Calculated properties

monoclinic In2Al4AsP3Sb2 [C2] / optB88-vdW (remark: doubtful: it includes the strain energy of another functional's geometry) / energy relative to the composition-weighted average of InAl2P2Sb and InAl2As2Sb in their Imm2 forms: -0.019 meV per atom
tetragonal IrAu3 [I4/mmm] / LDA+SOC / electronic density of states near the Fermi level (within about 0.2 eV): 0.874 states/eV per atom / mean magnitude of the group velocity on the Fermi surface: 2.254 10⁵ m/s
tetragonal In5Al2Sb7 [I-4m2] / hybrid DFT (HSE06) / calculated minimum direct band gap: 0.743 eV / reciprocal of the direction-averaged inverse hole effective mass: 0.098 m_e
tetragonal ordered MgS0.8Te0.2 [I-4m2], -1% biaxial strain parallel to (001) / DFT (PBEsol) / static dielectric constant κ: 7.1
monoclinic Cs3In2I5 [C2/m] / PET-MAD-S 1.6 (machine-learned potential) / bulk modulus B: 10 GPa
BaCrNiAs2 [I-4m2], +3.6% biaxial strain in the (100) plane / DFT (PBEsol) / electronic density of states near the Fermi level (within about 0.2 eV): 0.523 states/eV per atom / spin polarisation in the vicinity of the Fermi level: 60.33 % / maximum spin magnetic moment on a single atom: 2.158 Bohr magnetons / elastic strain energy: 20.90 meV per atom / average in-plane stress (σxx + σyy)/2 (tensile > 0): 4.441 GPa
monoclinic Ba3Te [C2/m] / hybrid DFT (HSE06) / electronic density of states near the Fermi level (within about 0.4 eV): 1.038 states/eV per atom / largest normal-mode wavenumber at the simulation cell's Brillouin-zone center: 100.1 1/cm
HgAlSeI [P3m1] / DFT (r2SCAN) / electron band mass: 0.22 m_e
rhombohedral BaCuSn2 [R-3m] / DFT (LDA) / electronic density of states near the Fermi level (within about 0.2 eV): 0.322 states/eV per atom / mean magnitude of the group velocity on the Fermi surface: 6.827 10⁵ m/s
alpha-ZnP2 [P43212], -0.75% [001] uniaxial strain / DFT (r2SCAN) / elastic strain energy: 0.374 meV per atom / σ (uniaxial, tension positive): -0.814 GPa
orthorhombic Hf2Ti2CN2 [Imm2] / MACE-MPA-0 (machine-learned potential) / enthalpy of formation: -1.34 eV per atom
orthorhombic Cs2PdTe2 [Immm] / SG4 / calculated bandgap energy: 0.69 eV
rhombohedral Y2Ir3Ga [R-3m] / DFT (PBEsol) / average volume per atom: 17.5 Å³ per atom
monoclinic Ba2BiNbO6 [C2/m], under uniaxial strain of +1.6% in the [001] direction, other dimensions fixed / DFT (r2SCAN) / mean distance to the closest neighbouring atom: 2.185 Å / min. Ba–1NN distance: 2.735 Å / longest center-to-vertex distance in the Ba coordination polyhedron: 2.864 Å
rhombohedral KY2FeO6 [R-3] / CHGNet 0.3.0+D3(BJ) (machine-learned potential) / bulk modulus B: 70 GPa
BaSrCu4O6 [C2/m] / DFT (LDA) / average volume per atom: 13.5 Å³ per atom